When an M-phase (P21/c) HfO$_2$ ($\bar{1}$11) film with 6 layers of metal ions and vacuum on both sides (no surface passivation, Dy incorporated mid-film on Hf sites, 2 per 44 Å² cell along with 1 oxygen vacancy) is calculated with r2SCAN+rVV10 (remark: not checked against measurements), the solution energy (taking up bixbyite Dy2O3 and giving off monoclinic HfO2) is 0.798 eV per Dy and the magnitude of the dopant-induced change in the vacuum potential step across the slab is 0.51 eV.